monoclinic Y2MgPdO6 in P21/c, no. 14 was studied in r²SCAN, where its bulk modulus equals 176 GPa.
monoclinic Ba3Ca7 in C2/m, no. 12 was studied in r²SCAN, where its bulk modulus equals 14 GPa.
Within r²SCAN, Ti2Fe2Ni2GaAl in P-4m2 (remark: metallic, and in good metals electrons carry most of the heat) is found to have a bulk over shear modulus of 1.78, a longitudinal sound speed of 6.44 km/s, a transverse sound speed of 3.65 km/s, a mean sound speed of 4.06 km/s, a Debye temperature of 521 K and a minimum lattice thermal conductivity of 1.4 W/(m K).
Within r²SCAN, hexagonal SrRh6Sn3As in P-6m2, no. 187 is found to have an energy of formation of -0.6 eV per atom.